Simulation summary

TiN(001)/m-HfO2(010)/TiN(001) (+3.7 O/nm²), N atom (bonded to 6 Ti at 2.10 to 2.14 Å; 3.0 Å from the defect's centre; 2.1 Å into the electrode from the electrode's outer plane) at O on N's site (4.2 Å into the electrode from the electrode's outer plane) in a stack by r2SCAN ΔSCF (remark: atoms' shifts narrowly missed their lab check; one small model of the interface) → N 1s core-level shift (CLS) referenced to the same atom in the defect-free cell 0.10 eV
(101) surface of α-cristobalite SiO2 with a single-silanol density of 4.9 nm⁻², N atom (in a molecule with no bond to the surface; bonded to C and N; accepting an H bond from O) of intact adsorbed 1,2,4-triazole, adsorbate coverage of 0.61 per nm² by r2SCAN ΔSCF on r2SCAN+rVV10 geometries (remark: not checked against measurements) → core-level N 1s binding-energy shift (relative to N bonded to C and N in gaseous triazole) 0.36 eV, initial-state part of the N 1s shift (relative to N bonded to C and N in gaseous triazole) 1.25 eV, final-state (screening) part of the N 1s shift (relative to N bonded to C and N in gaseous triazole) -0.89 eV
hydroxylated anatase TiO2(001), with 4.7 terminal OH per nm², N atom (in C8H25HfN4; bonded to 2 C and Hf, and to Ti of the surface) of reacted Hf(NMe2)4 (turned into C8H25HfN4 (with H from the slab, on O and Ti)), coverage 0.78 per nm² by PBEsol ΔSCF on r2SCAN+rVV10 geometries (remark: not checked against measurements; the real surface's full reconstruction is left out; other products may be lower) → N 1s core-level shift with respect to N bound to 2 C and Hf in gas-phase Hf(NMe2)4 0.16 eV
wurtzite GaN [P6_3mc], substitutional As impurity at the Ga site (As_Ga), charge +2, atom: N with 1 As at 1.83 Å and 3 Ga at 2.04 to 2.05 Å, 1.8 Å from the defect by PBEsol ΔSCF on r2SCAN geometries (remark: such values missed their lab check) → EB(N 1s) − EB(N 1s, perfect crystal) 1.76 eV